r²SCAN run on CaPd2Ge2 (I4/mmm), (100) surface, 4.4 Å film (remark: doubtful: it includes the strain energy of another functional's geometry) finished: specific surface energy = 1.03 J m⁻²
r²SCAN run on LaScSi2O7 (C2) finished: unit cell dimension a = 6.942 angstrom, unit cell dimension b = 8.808 angstrom, lattice parameter c = 4.676 angstrom, angle between the a and c axes of the conventional cell = 100.3 deg